Simulation summary

- O₈ScSe₂V (P2₁/c): r²SCAN's bands fitted to HSE06's (with spin-orbit coupling) HSE06+SOC band gap of the bands used 4.06 eV
- HgLi₂SiTe₄ (I-42m): r²SCAN's bands fitted to HSE06's (with spin-orbit coupling) HSE06+SOC band gap of the bands used 1.31 eV